{"formula": "α-cristobalite SiO2(101) with a single-silanol density of 4.9 nm⁻²", "case": "reaction O-In(acac)2* + H2O → O-In(OH)(acac)* + Hacac (co-reactant's ligand exchange; following O-H* + In(acac)3 → O-In(acac)2* + Hacac; the grafted In is bonded to one O and one OH of the surface), simulation box cross-sectional area: 1.63 nm2", "xc": "RPBE//r2SCAN+rVV10", "remark": "r2SCAN+rVV10 missed its lab check on barriers; a higher saddle may lie on the way; a lower path may exist", "activation barrier (from the adsorbed state) [eV]": 0.61, "transition-state energy (relative to the separated reactants) [eV]": 0.29, "reverse barrier (from the adsorbed products) [eV]": 0.05}